formula & symmetry & functional & result \\
\hline
PtGaSi$_{2}$ & P$\bar{3}$m1 & r²SCAN & E$_{f}$ -0.40 eV atom⁻¹ \\
TiIr$_{3}$O$_{8}$ & P2 & r²SCAN & maximum on-site magnetic moment 0.33 μ_B; μ$_{0M}$ 0.00 T; Fermi-level spin polarization magnitude 0.00 %; ferromagnetic stabilization energy relative to the lowest competing magnetic order -4 meV per magnetic atom \\
Pb$_{2}$Fe$_{2}$O$_{5}$ & Pbcn & r²SCAN & maximum on-site magnetic moment 3.46 μ_B; μ$_{0M}$ 0.00 T; ferromagnetic stabilization energy relative to the lowest competing magnetic order -350 meV per magnetic atom \\
Hg$_{2}$Se & P$\bar{3}$m1 & r²SCAN+rVV10 & net magnetization 0.00 μB per atom \\